## Mo2WTaSe8 in #25
PBE+D3(BJ) results
volume: 20.1 Å³/atom

## cuprite (Cu2O), uniaxial strain ∥ [111]: +3%
PBEsol+D3 results
theoretical smallest direct gap: 0.514 eV
lab value: unstrained Cu2O (Pn-3m): band gap 2.1 eV (298 K)

## Ti3SrBa2O9 in #99, +3% (100) biaxial strain
rigid-ion Morse (force field) results
remark: doubtful
energy relative to the unstrained cell: 14.17 meV/atom
mean in-plane stress, positive in tension: 5.771 GPa

## AuCu3-type YIn3 in Pm-3m
DFT (PBEsol) results
formation energy: -0.51 eV/atom